{"compound": "interstitial N at the asymmetric 70° grain boundary (10 -6 -4 1)/(8 -6 -2 -9) in hcp Ru", "system": "site ranked 1 of 130 from the most stable by a learned potential, 0.99 solute atoms per nm²", "method": "r2SCAN", "minimum N-Ru distance [Å]": 1.94, "net atomic charge of the N solute from Bader analysis [e]": -1.02, "Voronoi volume of the N solute [Å3]": 10.3}